amorphous SiO2 of ordinary density, built by bond switching, reaction Si-O + HBr → Si-Br + H-O of one molecule with one Si-O bond, at one 1.63 Å bond picked for a low product, with the attacked Si bonded to 4 O, and the leaving O to 2 Si at an angle of 133° to the bond; r2SCAN+rVV10 (remark: barely checked against measurements; the glass is a bond-switching model; probably about 0.2 eV too low, to judge by coupled cluster on molecules); TS energy (relative to the isolated molecule and bare glass): 0.62 eV; transition-state energy above the molecule's lowest state beside the bond: 1.10 eV